According to B2GP-PLYP-D3(BJ)//ωB97X-D3(BJ), electron-impact ion-pair formation from gas-phase WO2F2 giving WOF2⁺ and O⁻ (remark: not checked against measurements) has a thermochemical threshold Eth(0 K) of 15.03 eV. According to RPBE on r2SCAN geometries, one impact of a neutral 50 eV Ar atom on H-passivated 2×1 Si(100) surface with each dimer atom capped by a single H (incident along the normal, on a line that passes 1.92 Å from Si 1.2 Å below the top and 0.14 Å from Si 2.5 Å below the top, slab at 0 K, at the moment of the greatest force on the projectile) (remark: not checked against measurements; one trajectory, not a mean) has a P.E. w.r.t. the resting slab and a non-interacting projectile of 24.98 eV. According to RPBE, interstitial O at the Σ = 51 asymmetric grain boundary (1 -4 0)/(-10 -2 7) (48.9°) in bcc-Mo (site ranked 76 of 121 from the most stable by a learned potential, 0.81 solute atoms per nm²) (remark: not checked against measurements; the solute changed the boundary's structure) has an energy change on moving the solute from its most stable site in bulk Mo to this site (negative if bound) of -1.47 eV. At the r2SCAN+rVV10 level, polar orthorhombic (Pca21) Hf0.5Zr0.5O2 with Al on 12.5% of the cation sites and compensating vacancies on 3.12% of the O sites ((111) film at 0% biaxial strain, one quasi-random Hf14Zr14Al4O62 cell) (remark: the polar phase is strongly distorted; a more distorted form of the stress-free polar phase is lower) shows an average Bader charge of Al of 2.59 e, an average Bader charge of Hf of 2.72 e, an average Bader charge of Zr of 2.68 e and an average Bader charge of O of -1.39 e.